formula  case  functional  remark  Zr 3d core-level shift in the initial-state approximation, with respect to the same atom in the absence of the defect [eV]
amorphous ZrO2 on amorphous Al2O3  Zr atom (bonded to 5 O at 2.05 to 2.14 Å; 2.5 Å from the defect's centre; 0.9 Å into the amorphous ZrO2 from the interface) at an O vacancy (charge -1; spin moment 1 μB; 1.9 Å into the amorphous ZrO2 from the interface) in a stack  PBEsol ΔSCF on HSE06 geometries  atoms' shifts narrowly missed their lab check; one small model of the interface  -0.84